DFT results

compound; case; theory; remark; E_a from the adsorbed reactant [eV]
surface reaction H2(a) → 2 H(a) on rhodium (111) precovered with 2.5 Me-amd per square nanometre; 1.57 nm² cell, Me-amd: N,N'-dimethylacetamidinate; r²SCAN+rVV10//rev-vdW-DF2; "the same calculation in rev-vdW-DF2 missed its lab check on clean surfaces' barriers; it may split as it lands; the slab's lower magnetic state isn't used"; 0.01